Computed values

β-phase Si₃N₄ (0001) surface with areal densities of 6.0 NH₂/nm² and 6.0 NH/nm², band of the Si-N stretch of NH bonded to Hf and Si (one mode per cell) at the reacting site after the step N-Hf(NH2)(NMe2)2* + NH3 → N-Hf(NH2)2(NMe2)* + HNMe2 (earlier: Hf(NMe2)4 binds at N-H and loses NMe2 as HNMe2, then NH3 replaces the grafted group's NMe2 with NH2, releasing HNMe2), 1.5 nm² surface cell by r2SCAN+rVV10 (remark: such values missed their lab check in r2SCAN+rVV10; the product may have lower forms) => harmonic wavenumber 914 cm-1
(111)-oriented copper with 13.7 × 10¹⁴ hydrogen atoms/cm² added to its bare surface, recoil ejection of CuH from the surface, CuH with its shared ligands kicked outward normal to the surface, its Cu bonded to 9 surface Cu and 2 surface H atoms, its H atoms making 2 bonds to surface Cu, Cu 0.79 Å under the uppermost atom, 0.66 nm², 0 K by r2SCAN molecular dynamics (remark: not checked against measurements) => outward kinetic energy left to the Cu once it has escaped (estimated after a recoil of 5.716 eV) 0.22 eV, outward kinetic energy left to the Cu once it has escaped (estimated after a recoil of 7.608 eV) 2.18 eV
Er-substituted polar orthorhombic ZrO₂ with Er on 6.25% of cation sites and 1.56% of the O sites vacant to compensate it, Zr₃₀Er₂O₆₃ SQS (one configuration), (001) film strained biaxially by 0%, collective polarization reversal, o-t-o path by r2SCAN (remark: not checked against measurements) => switching barrier 31.5 meV per formula unit, energy of the reversed state relative to the start, with the dopants left in place 12.4 meV per formula unit, spontaneous polarization (half the charge switched along c) 46.5 μC/cm²
(101)-oriented α-cristobalite SiO₂ with a single-silanol surface concentration of 4.9 × 10¹⁴ cm⁻², W atom (in CH3F4W; bonded to 4 F and C, and to O of the surface) of the adsorbed product of the step O-WF5* + AlMe3 → O-WMeF4* + AlMe2F (earlier: WF6 binds at O-H and loses F as HF), coverage 0.61 × 10¹⁴ cm⁻² by r2SCAN on r2SCAN+rVV10 geometries (remark: the product may have lower forms; less sure, as electrons probably drifted into a level that the hole pulls down) => Bader charge of W (with the core hole, counting its charge) 2.90 e, adsorbate's gain of Bader electrons with the core hole (which overstates the charge transfer) 0.37
reaction HI* + Cl* → HCl* + I* on Ir(111) precovered with 7.8 Cl per nm², supercell area of 1.03 nm² by optB88-vdW//rev-vdW-DF2 (remark: the same calculation in rev-vdW-DF2 missed its lab check on clean surfaces' barriers; the layer rearranges into a higher form than its reference, and a lower one may exist; the barrier may be too high, as the path starts above the reactants' lowest state; the search may have missed a lower arrangement of the layer) => activation barrier from the separately adsorbed reactants 1.08 eV, reverse activation barrier from the separately adsorbed products 1.82 eV
amorphous Ga-Zn oxide (Ga:Zn = 2:1), O atom (bonded to 2 Ga and 1 Zn at 1.83 to 2.05 Å), defect-free, quenched sample 8 by LAK on r2SCAN geometries (remark: such values missed their lab check; a learned potential made the glass; the sign means little, as η is near 1) => quadrupole coupling C_Q of ¹⁷O -4.46 MHz
hydroxylated monoclinic HfO₂(-111) surface (2.3 terminal OH/nm², 2.3 bridging OH/nm²), C atom (bonded to 2 H, N and C; one of 2 alike) of intact adsorbed HNEt2, coverage 0.76 × 10¹⁴ cm⁻² by r2SCAN+rVV10 => shortest bond length C-H 1.09 Å, longest bond length C-H 1.10 Å, bond length C-N 1.49 Å, bond length C-C 1.52 Å, height above the adsorbate-free surface's top heavy atom 1.5 Å
N(CH₃)₂(ads) → CH₃NCH₂(ads) + H(ads) on Mo₃Si(110) (Si termination, Si precoverage 11.8 nm⁻²), supercell area of 1.35 nm² by harmonic transition-state theory on rev-vdW-DF2 (remark: this method missed its lab check on clean surfaces' barriers; the surface itself rearranges; the barrier may be too low, as DFT didn't follow the whole path) => log10 of the forward rate constant in s⁻¹ (200 °C) -2.3, log10 of the forward rate constant in s⁻¹ (300 °C) 0.2, log10 of the forward rate constant in s⁻¹ (400 °C) 2.0, log10 of the backward rate constant in s⁻¹ (300 °C, per site at unit coverages) 1.0
4H-SiC(0001), with one H on each top Si atom, etch step (*C)3Si• + ClF3(g) → (*C)3SiF + ClF2(g) (the dangling bond taking F from ClF3), 0.98 nm² cell by RPBE//r2SCAN+rVV10 (remark: r2SCAN+rVV10 missed its lab check on barriers; a state is metallic, and so sensitive to the k-mesh; a structure isn't fully relaxed; no saddle was found; on the hexagonally stacked one of this polytype's two terraces; semilocal DFT tends to lower or remove radicals' barriers) => overall barrier (largest rise from any state to a later one, desorption included) 0.13 eV
gaseous HfCl4(thf), name: tetrachloro(tetrahydrofuran)hafnium by binary-encounter-Bethe (BEB) theory on G0W0 levels//ωB97X-D3(BJ) (remark: not checked against measurements) => total electron-impact ionization cross section at 100 eV 28.9 Å², total electron-impact ionization cross section at 200 eV 22.7 Å², total electron-impact ionization cross section at 500 eV 13.2 Å², total electron-impact ionization cross section at 1000 eV 7.96 Å²
4H-SiC(11-20) with an overlayer of SiO₂, O atom (bonded to 2 Si at 1.62 to 1.65 Å with an angle of 118°; 4.5 Å from the defect's centre; 0.5 Å into the amorphous SiO2 from the interface) at an O vacancy (charge 0; 1.7 Å into the amorphous SiO2 from the interface) in a stack by HSE06 ΔSCF (remark: atoms' shifts narrowly missed their lab check; one small model of the interface) => core-level O 1s binding-energy shift (relative to the same atom without the defect) -0.01 eV
amorphous Ga-Zn oxide (Ga:Zn = 1:2), O atom (bonded to 1 Ga and 3 Zn; 3.04 Å from the defect) at an O vacancy holding one H (charge -1; as H on metal; the missing O was bonded to 1 Ga and 3 Zn; nearest metals Ga at 1.8 Å, Zn at 2.1 Å, Zn at 2.2 Å, Zn at 2.8 Å and Zn at 3.2 Å) by HSE06 on r2SCAN geometries (remark: such values missed their lab check; a learned potential made the glass; metals trap two of the electrons, and in HSE06 such forms are almost never as stable as charge +1) => quadrupole coupling C_Q of ¹⁷O -2.16 MHz
Ge_i near the HfO₂/SiO₂/Si₀.₇₅Ge₀.₂₅(001) interface (Si₀.₇₅Ge₀.₂₅ strained to Si), 1.4 Å into the amorphous SiO2 from interface 4, the lower (001) face of Si0.75Ge0.25 against SiO2, bonded to 3 O at charge +2, bonded to 1 H + 1 O + 2 Si at charge 0 by r2SCAN (remark: one site in one model; the defect moves or rebonds away from this site; not converged with the cell's size; its depth differs with its charge; the same calculation in HSE06 missed its lab check) => effective correlation energy U (charge +1) -1.93 eV
cubic Y2O3 [Ia-3], Al on Y's site, on the Y site with 6 O neighbours at a mean 2.28 Å, net spin 0 μB at charge 0 and 1 μB at charge -1 by HSE06 => transition level above valence band (0/-1) 5.31 eV, transition level below conduction band (0/-1) 0.35 eV
O interstitial near the amorphous Al₂O₃/amorphous SiO₂ interface, host: amorphous SiO₂, depth from interface 2: 0.7 Å, coordination at charge +1: 1 Al + 1 Si, at charge -2: 1 Al + 1 Si by r2SCAN (remark: one site in one model; one charge is only metastable; the defect moves or rebonds away from this site; the same calculation in HSE06 missed its lab check) => transition level above valence band of amorphous Al2O3 (+1/0) -0.66 eV
unsupported 6-cation-layer (100) slab cleaved from ferroelectric o-Hf₀.₅Zr₀.₅O₂ (Pca21), polarization along c, alternating Hf and Zr planes, 2 O replaced by NH per 26 Å² cell on each surface by LDA on r2SCAN+rVV10 geometries (remark: not checked against measurements; the bare film is only metastable) => energy change from the bare film (per O replaced by NH, taking up NH3 and giving off H2O, negative if favorable) 0.946 eV
tetragonal Al₃Nb [No. 139], Nᵢ-V_Al pair, Al vacancy at Wyckoff 2b, D0_22 structure by r2SCAN => relaxation volume (256-site supercell) 2.8 Å³, distance from the defect atom to the nearest Al atom 1.98 Å, distance from the N defect atom to the center of the vacant site 1.93 Å, Bader charge of the N defect atom -2.23 e
adsorbed Ta(CH₃OH)(CH₃O)₃(NH) on ε-TaN(10-11) (N termination) by rev-vdW-DF2 => shortest bond from adsorbate Ta to surface N 2.08 Å, shortest bond from adsorbate Ta to surface Ta 2.96 Å, shortest bond from adsorbate O to surface Ta 2.11 Å, shortest bond from adsorbate N to surface Ta 2.12 Å, longest Ta-O bond length within the adsorbate 2.20 Å, longest C-O bond length within the adsorbate 1.44 Å
inward H transport at the tetragonal MoSi₂(110) surface terminated by both Mo and Si, H coverage 9.3 nm⁻² (5 atoms/cell), the most weakly held atom hopping from its lowest-energy site in the top 2.15 Å to its lowest-energy site 2.15–4.3 Å down, the rest remaining on the surface, no tunneling by r2SCAN+rVV10 + harmonic transition-state theory on rescaled rev-vdW-DF2 geometries and vibrations (remark: not checked against measurements) => log10 of the rate constant in s⁻¹ (200 °C) 6.4, log10 of the rate constant in s⁻¹ (300 °C) 7.6, log10 of the rate constant in s⁻¹ (400 °C) 8.4
MgAl2O4 spinel [Fd-3m], vanadium (V, which isn't a vacancy) on Al's site by r2SCAN => local moment on the V atom (charge -1, in its PAW sphere) 2.61 μB
amorphous Na2Si2O5, one N2 molecule, at one cell's bottleneck, in a ring of 3 Na, 3 Si and 6 O atoms, centred 1.04 Å from the nearest atom of the undisturbed glass, closest contact N to Na 2.43 Å, at the transition state by r2SCAN+rVV10 (remark: a learned potential made the glass; bonds of the glass change; a lower path may be missing) => harmonic wavenumber of the guest with the glass held still (highest mode) 2440 cm-1, harmonic wavenumber of the guest with the glass held still (2nd highest mode) 290 cm-1, harmonic wavenumber of the guest with the glass held still (3rd highest mode) 260 cm-1, harmonic wavenumber of the guest with the glass held still (4th highest mode) 220 cm-1, harmonic wavenumber of the guest with the glass held still (5th highest mode) 200 cm-1
the reaction Si3H8* → SiH3SiH2SiH2* + H* on Si-terminated NbSi2(10-12) precovered with 16.3 F per nm², 1.53 nm² cell by harmonic transition-state theory on RPBE//rev-vdW-DF2 (remark: the layer has a lower arrangement that the search missed; the barrier may be far too high, as the path may not begin at the reactant's lowest pose; the surface itself rearranges; counts from the reactant's rearranged layer; the top may be too high, as its layer is in a higher form than the reactant's; may include a further rebuilding of the surface) => log10 of the reaction probability per collision from the gas (300 °C, if the layer doesn't block it) -31.4
wurtzite Al₀.₆₇Sc₀.₃₃N(0001) film sandwiched between Ti-terminated TiN(111) electrodes under short-circuit conditions, 8 cation planes thick, ordered alloy with zigzag chains of the rarer cation, rock-salt TiN strained to fit the film, single domain, with Si in place of all the outermost cations at its top interface by PBEsol on r2SCAN+rVV10 geometries (remark: not checked against measurements; the electrode is strained by up to 5.6%; an interface reacted) => energy difference between the polarities (polarized up minus down) -1.24 J/m²
trigonal Ni₂Al₃ [No. 164], vacancy-assisted Fe migration, substitutional on the Ni site, paired with a Ni vacancy, chemical potentials limited by the elemental phases or spontaneous vacancy formation, competing compounds neglected by r2SCAN (remark: this method missed its lab check; the whole cell distorts, so it may depend on the cell's size; diffusion in real samples may be far faster) => activation energy of diffusion with equilibrium vacancies (Ni-rich) 4.46 eV, activation energy of diffusion with equilibrium vacancies (Al-rich) 2.86 eV
tetragonal VAl₃ [No. 139], D0₂₂, uniaxial tension along [001], other stresses relaxed by r2SCAN (remark: not checked against measurements; run without spin, though a magnetic state lies lower at the highest stress; approximate; only a few wavevectors were tested) => true stress at the first instability (an elastic one) 29.9 GPa, engineering tensile strain at the first instability 17.3 %
YAG (Y₃Al₅O₁₂), Ag_Y by DD-RSH-CAM (remark: a further charge may be stable) => lowest stable charge -2 e
atomic Cl adsorbed on Co/Si-terminated CoSi(100) precovered with 2.6 acac per nm², 1.56 nm² cell, acac: acetylacetonate by rev-vdW-DF2 (remark: this method missed its lab check on clean surfaces) => adsorption energy (negative if bound) -3.32 eV
bixbyite In₂O₃, F_O-Zn_In pair, q = +1, S = 1/2, 6-fold coordinated In site with a mean O–In distance of 2.19 Å, approximate C1 symmetry by DD-PBE0 on HSE06 geometries => net spin on all the F atoms 0.00 electrons, net spin on all the In atoms -0.02 electrons, net spin on all the O atoms 1.01 electrons, net spin on all the Zn atoms 0.02 electrons
aqueous H₂O₂ with HCl oxidizing the Ge-Ge bond of the germanium model cluster Ge(GeH₃)₃-GeH₃, 3 extra waters included explicitly, relative to the preassociated etchant at 1 M, single-step oxidation path by PBE0-D3(BJ)/SMD//B3LYP-D4 (remark: this method missed its lab check; the change with temperature is unreliable; ωB97M-V's barriers for Ge and SiGe are far above those from measured etch rates) => log10 of the Eyring rate per bond in s⁻¹ (80 °C, 1 mol/L of preassociated etchant) -7.6
Si(100)-(2×1), with one F on each dimer atom, one impact of a neutral 25 eV Cl atom, incident along the normal, on a line that passes 1.31 Å from Si 2.5 Å below the top and 0.63 Å from Si 3.9 Å below the top, slab at 0 K by PBEsol on r2SCAN geometries (remark: not checked against measurements; not converged with the k-mesh; one trajectory, not a mean) => lasting energy change (of the relaxed slab holding the Cl and whatever left it, at rest, over the untouched slab and the free projectile) 2.01 eV
tetragonal ZrSiO₄ [No. 141], Zn_Si, chemical potentials referenced to the elemental phases by r2SCAN with HSE06 band edges (remark: not checked against measurements) => formation energy with Fermi level in mid gap 6.34 eV, most stable charge with Fermi level in mid gap -2 e
reaction Al(CH3CH(CH2)CH3)2Cl* → Al(CH3CH(CH2)CH3)Cl* + CH3CH(CH2)CH3* on Al/Cu-terminated θ-CuAl2(101) by harmonic transition-state theory on r2SCAN+rVV10//rev-vdW-DF2 (remark: the same calculation in rev-vdW-DF2 missed its lab check on barriers) => log10 of the forward rate constant in s⁻¹ (200 °C) 8.9, log10 of the forward rate constant in s⁻¹ (300 °C) 9.5, log10 of the forward rate constant in s⁻¹ (400 °C) 10.0, log10 of the backward rate constant in s⁻¹ (300 °C, per site at unit coverages) 8.4, log10 of the reaction probability per collision from the gas (300 °C) 0.0